Task: estimate the r2SCAN meta-GGA result for Ge on In's site next to N on O's site in bixbyite In2O3 in Ia-3 (charge +3, C1 symmetry, local vibrational mode: the highest of 2, mainly a stretch of O-N) (remark: its lab check passed, but had no case like this).
Answer: harmonic wavenumber 1084 cm-1, harmonic wavenumber (¹⁵N in place of ¹⁴N at the defect's N) 1066 cm-1 and harmonic wavenumber (¹⁸O in place of ¹⁶O at an O 1.36 Å from the defect's N) 1055 cm-1